DFT results

RPA@r2SCAN gives MnCoY in #51 (remark: doubtful: it includes the strain energy of another functional's geometry) an enthalpy of formation of 0.07 eV per atom.

SCAN+rVV10 gives MgGaInS4 in #160 an effective mass of electrons of 0.22 mₑ.